Simulation summary

GGA-PBEsol predicts that the point defect Cd_Al (site 1 of 2) in monoclinic ordered Ga₀.₆Al₀.₄N [#8] (1 in every 6 substituted) (remark: doubtful) has a total spin moment per cell of 0.184 μB and a maximum site-projected spin moment of 0.044 μB.

PW91 gives ThSi2-type BaGe₂(110) (film 5.0 angstroms in thickness) (remark: doubtful) a work function of 2.8 eV.

GGA-PBE gives the neutral point defect V_C (site 1 of 3) in rhombohedral Ti₈C₅ [#166] (calculated in a cell of 26 atoms) a density of electronic states g(E) within roughly 0.4 eV on either side of the Fermi level of 0.636 states/eV per atom.

PET-OMAD-S (machine-learned potential) predicts that a neutral Hf-on-Ta antisite in HfTaC2 [R-3m] (28-atom cell, from the pure elements) has a defect formation enthalpy ΔHf of -0.6 eV.